Calculated properties

When Sr4H5F3 [P-43m] is calculated with GLLB-SC, the directionally averaged hole effective mass (harmonic mean) is 1.592 m0. We ran PBEsol on BaCdBiBr [R-3m] and found that its formation energy per atom is -1.13 eV atom⁻¹. We ran LC-ωPBE on Fr₄Br₃I [Cmmm] and found that its Debye temperature from elastic wave velocities is 85.78 K. When ZnBi₂TiO₆ [R3] is calculated with r²SCAN, the calculated minimum direct band gap is 3.263 eV. When Al₂Pd₃Zn [P4/mmm] is calculated with r²SCAN (remark: without LO-TO splitting), the top zone-centre optical mode is 311 cm^-1. When atokite (Pd₃Sn) is calculated with HSE06, the lowest zone-centre optic mode frequency (negative when imaginary) is 102.2 cm^-1. We ran Vashishta (force field) on InP [P4₂/mnm] and found that its ΔE relative to the ZB phase is 88.32 meV/atom. We ran r²SCAN on SrPdPt2O6 [Cmmm] (+4.5% biaxial strain in the (100) plane, other dimensions held) (remark: without LO-TO splitting) and found that its top zone-centre optical mode is 605 cm^-1. When HfVSi₂O₇ [C2] (at a pressure of 1.5 GPa) is calculated with r²SCAN, the highest spin magnetic moment among all atomic sites is 2.395 μB. We ran PBEsol on BeGeN2 [I-42d] (remark: without LO-TO splitting) and found that its top zone-centre optical mode is 761 cm^-1. When Pd2Co5NiGe4 [Fmm2] is calculated with r²SCAN (remark: doubtful), the formation energy per atom is -0.09 eV atom⁻¹. When PbSnSSe [P2/m] (-1.6% biaxial strain in the (010) plane) is calculated with r²SCAN, the unit-cell parameter a is 7.231 Å, the b is 4.300 Å, the unit-cell edge length c is 7.233 Å, the crystal density is 6.844 g cm⁻³, the average nearest-neighbor distance is 2.936 Å and the shortest bond length from S to its first coordination sphere is 2.918 Å.